ωB97M-V//ωB97X-D3(BJ) run on W(OH)⁺ + OH + 2e⁻ channel in electron ionization of gas-phase W(OH)2 (remark: not checked against measurements; a ground state's spin is unsure) finished: thermochemical threshold energy at 0 K = 12.94 eV